Computed values

crystal; system; method; remark; ⁷¹Ga NMR quadrupolar coupling parameter C_Q [MHz]
a-InGaO (In:Ga = 1:5); "Ga atom (bonded to 5 O; to 4 O without the defect; 3.47 Å from the defect) at interstitial H (charge -1; as a hydroxyl; nearest metals Ga at 2.3 Å, Ga at 2.5 Å, Ga at 2.6 Å, Ga at 2.7 Å and Ga at 2.9 Å)"; HSE06 on r2SCAN geometries; "such values missed their lab check; a learned potential made the glass; metals trap two of the electrons, and in HSE06 such forms are almost never as stable as charge +1; includes a lasting rearrangement of the glass"; -4.0
a-InGaO (In:Ga = 1:1); Ga atom (bonded to 5 O at 1.89 to 2.15 Å), defect-free, melt-quenched sample 8; LAK on r2SCAN geometries; "such values missed their lab check; a learned potential made the glass; the sign means little, as η is near 1"; 15.3
In-Ga-Zn oxide (amorphous, 1:4:1 metal atomic ratio); "Ga atom (bonded to 4 O; 3.80 Å from the defect) at an O vacancy holding one H (charge -1; as H on metal; the missing O was bonded to 1 In, 1 Ga and 1 Zn; nearest metals Ga at 1.7 Å, In at 2.0 Å, Zn at 2.2 Å, Ga at 3.2 Å and Ga at 3.7 Å)"; LAK on r2SCAN geometries; "such values missed their lab check; a learned potential made the glass; metals trap two of the electrons, and in HSE06 such forms are almost never as stable as charge +1"; 14.2
a-GaZnO (Ga:Zn = 5:1); Ga atom (bonded to 4 O at 1.82 to 1.89 Å) (the higher in coupling of 2 such), defect-free, melt-quenched sample 7; LAK on r2SCAN geometries; "such values missed their lab check; a learned potential made the glass"; 18.9